Computed values

At the DFT (r2SCAN) level, Zn segregant at the Σ11 (332)[11̄0] STGB in fcc Cu (one solute atom per 1.20 nm²) (remark: only its sign was checked against measurements) shows an effect of solute on work of separation, per solute atom, Rice-Wang (positive = cohesion-enhancing, negative = embrittling), ground-state solute site on either fracture surface of -0.15 eV and a ΔW_sep (solute at its lowest-energy fracture-surface site) of -0.02 J/m2. At the DFT (r2SCAN) level, a hydroxyl's O at interstitial H (charge -1; with two electrons trapped on metals) in amorphous Ga-Zn oxide (Ga:Zn = 5:1) (remark: such values missed their lab check; a learned potential made the glass; some sites may ionize in a larger cell; some sites aren't minima in HSE06; most sites include a lasting rearrangement of the glass) shows a site-averaged magnitude of C_Q for ¹⁷O (36 sites) of 6.31 MHz, a ¹⁷O NMR quadrupolar coupling magnitude abs(C_Q), lowest of 36 sites of 3.30 MHz, a largest absolute ¹⁷O quadrupole coupling constant C_Q among 36 sites of 7.98 MHz, a standard deviation (1σ) of the magnitude of the ¹⁷O quadrupolar coupling constant C_Q over 36 sites of 1.16 MHz, a ¹⁷O NQCC magnitude abs(C_Q), averaged over the 20 sites where it is bonded to 2 Ga of 6.61 MHz and a mean abs(C_Q) of ¹⁷O bonded to 2 Ga and 1 Zn (6 sites) of 4.83 MHz. At the HSE06 on r2SCAN geometries level, an O atom (bonded to 4 Zn; 2.62 Å from the defect) at interstitial H (charge -1; as H on metal; nearest metals Zn at 1.6 Å, Zn at 1.7 Å, Zn at 3.1 Å, Zn at 3.5 Å and Ga at 3.5 Å) in amorphous Ga-Zn oxide (Ga:Zn = 1:5) (remark: such values missed their lab check; a learned potential made the glass; usually not the lowest form at this charge; includes a lasting rearrangement of the glass) shows a C_Q(¹⁷O) of 2.59 MHz. According to r2SCAN+rVV10, the reaction Ge2H5* + H* → GeH2* + GeH4(g) (elimination from an adsorbed fragment; the group's GeH3 leaves with the other site's H, and its Ge atom bonds to that site) at two bonded surface atoms (Ge-Ge2H5 and Ge-H) on otherwise hydrogen-covered (110) surface of silicon (1.25 nm² cell) (remark: its k-points omit Γ, so the gap may be too wide) has an energy of the slab's highest occupied state with respect to vacuum prior to reaction of -5.29 eV, an E_LUMO − E_vac of the slab before reaction of -3.25 eV, a post-reaction HOMO level of the slab relative to E_vac (any gaseous by-product removed) of -4.95 eV and a vacuum-aligned lowest empty level of the slab after reaction and purge of any gaseous product of -3.19 eV.